Calculated properties

## monoclinic La3Ni2Cu4 in No. 12
DFT-r2SCAN results
spectral width of the hyperbolic regime: 0.00 eV
mean imaginary dielectric constant ε₂ due to interband transitions at wavelengths of 800 to 2500 nm: 36